formula	case	method	remark	standard deviation of the formation energy over sites, charge state 0 [eV]	standard deviation of the formation energy over sites, charge state -2 [eV]
O interstitial defect in amorphous InGaZnO₄	Fermi level at the conduction band minimum, against ½O2	HISS	a learned potential made the glass; not checked against measurements, and a related check on crystals missed	0.22	0.38